Computed values

| formula | system | method | remark | core-level Zn 2p3/2 binding energy (from the vacuum level of the adsorbate-free surface, calibrated to one measured line) [eV] |
|---|---|---|---|---|
| hydroxylated (0001) surface of wurtzite ZnO with 5.6 bridging OH groups per nm² | surface Zn atom (bonded to 4 O; 1.3 Å below the adsorbate-free surface's top heavy atom; one of 3 alike) beside reacted HCOOH (split into OH (on Zn) and CHO (on O and Zn)), adsorbed at an areal density of 0.92/nm² | PBEsol ΔSCF on r2SCAN+rVV10 geometries | the slab has an unscreened polarization field; the slab's own field lowers the top's lines by roughly 0.2 eV against the substrate's; its calibration, in a metal, may not carry over; other products may be lower | 1024.48 |